Calculated properties

1. LaCdAsO in No. 129: r2SCAN+rVV10 D_calc 6.95 g/cm^3, energy relative to competing phases -96 meV atom⁻¹, cohesion energy 4.91 eV atom⁻¹
2. LaBi3Fe4O12 in No. 161: r2SCAN+U volume per atom 12.4 Å^3/atom
3. CsLaCdTe3 in No. 160: r²SCAN ΔE_f -1.34 eV atom⁻¹
4. Ag7Hg2Cl11 in No. 12: r²SCAN D_calc 5.45 g/cm^3, energy relative to competing phases 14 meV atom⁻¹, cohesion energy 2.44 eV atom⁻¹
5. Cs3Au3Sb2 in No. 166: r²SCAN static relative permittivity 14.4
6. VRe2Ga in No. 123, no spin: r²SCAN volume per atom 14.0 Å^3/atom
7. LaAsOSe2 in P21/m: r²SCAN net magnetic moment μ 0.00 Bohr magnetons per atom
8. Cr2Ru2Ge in R-3m: GGA-PBEsol volume per atom 12.7 Å^3/atom
9. gadolinium(III) chloride in No. 194: r²SCAN D_calc 4.83 g/cm^3, energy relative to competing phases 233 meV atom⁻¹, cohesion energy 4.35 eV atom⁻¹; vs observed: GdCl3 (P63/m): density 4.412 g/cm³
10. LiPb2NbO5 in No. 107: vdW-DF-cx net magnetic moment μ 0.00 Bohr magnetons per atom
11. Hg2SO4 in P2, no spin: r²SCAN D_calc 6.40 g/cm^3, cohesion energy 3.16 eV atom⁻¹
12. AgScZr2O6 in P2/m: r²SCAN ΔE_f -3.06 eV atom⁻¹
13. K3As7 in No. 1: DD-RSH-CAM with spin-orbit coupling calculated DD-RSH-CAM minimum direct gap minus fundamental gap 0.12 eV
14. LaYI3Cl3 in No. 174: r2SCANh net magnetic moment μ 0.00 Bohr magnetons per atom
15. KAuTe in No. 187: r²SCAN net magnetic moment μ 0.00 Bohr magnetons per atom
16. Na2SrSe2 in No. 164: r2SCAN+rVV10 volume per atom 27.3 Å^3/atom
17. LiMn2AgAs2 in No. 129: r²SCAN D_calc 5.54 g/cm^3, cohesion energy 3.24 eV atom⁻¹
18. Tl4Te3S8 in No. 155: GGA-PBE volume per atom 29.9 Å^3/atom
19. Cs2CoPdF6 in No. 123: r2SCAN+U fit to orders, Monte Carlo T_N (fit to magnetic configurations) 536 K
20. Na3Lu5Au2O10 in No. 166, gap: HSE06, wavelength: 589, thickness: 500: r2SCAN with independent particles and HSE06's gap, at long wavelengths zero-frequency IPA refractive index n(0) 2.09, IPA birefringence Δn(0) in the static limit 0.141
21. AgMnF5 in No. 15: r²SCAN D_calc 4.29 g/cm^3, cohesion energy 3.76 eV atom⁻¹, density of states at the Fermi level 0.195 per eV per atom
22. half-Heusler MnAuSb: GGA-PBE net magnetic moment μ 0.00 Bohr magnetons per atom
23. SrBeSi2N4 in No. 190: GGA-PBE D_calc 3.53 g/cm^3, energy relative to competing phases -50 meV atom⁻¹, cohesion energy 5.67 eV atom⁻¹
24. Np2Zr3Si4 in No. 4: r²SCAN volume per atom 20.4 Å^3/atom
25. LaHSe in No. 194: HSEsol calculated band gap 2.78 eV
26. LiNbIrSn in No. 216: r²SCAN D_calc 10.62 g/cm^3, energy relative to competing phases 180 meV atom⁻¹, cohesion energy 4.99 eV atom⁻¹, density of states at the Fermi level 0.52 per eV per atom
27. tin(IV) sulfide in No. 137: r²SCAN ΔE_f -0.40 eV atom⁻¹; vs observed: SnS2 (P-3m1): formation enthalpy -153.6 kJ/mol (298 K)
28. boron nitride in No. 42: r²SCAN D_calc 2.19 g/cm^3, energy relative to competing phases -1239 meV atom⁻¹, cohesion energy 6.87 eV atom⁻¹; vs observed: BN (phase not stated): density 2.27 g/cm³ (theoretical full density, non-cubic form), cohesive energy 6.68 eV per atom (bulk 3D crystal)
29. Ba2HfS4 in No. 139: r²SCAN B_0 62 GPa
30. cesium tin tribromide in No. 2, species: Br, start: crystal: r²SCAN energy required to release solid Br 1.32 eV per Br atom, mass fraction released as Br in the first step 24.4 %
31. CsCrO2 in No. 122: the learned potential PET-OMATPES, at its own relaxed structure and not DFT's MLIP-relaxed volume 18.33 Å^3/atom, MLFF formation energy at the MLFF-optimized geometry -1.944 eV atom⁻¹, energy above hull after MLIP-only relaxation 96 meV atom⁻¹
32. YAcSeS2 in No. 36: r2SCAN+rVV10 D_calc 5.76 g/cm^3, energy relative to competing phases -10 meV atom⁻¹, cohesion energy 5.87 eV atom⁻¹